{"formula": "C", "sg": "Fd-3m", "case": "W on C's site, charge -1, 1 unpaired electron", "xc": "PBEsol", "remark": "rough, as its electronic state depends on the k-points; rough, as its distortion may be an artifact of one k-point; the force constants are rough; sensitive to a small gap between the defect's levels", "W self-force constant along the softest principal axis [eV/Å²]": 47.5, "on-site IFC of W (intermediate axis) [eV/Å²]": 49.1, "maximum principal value of the onsite force-constant tensor Φ_ii of the tungsten atom [eV/Å²]": 58.4}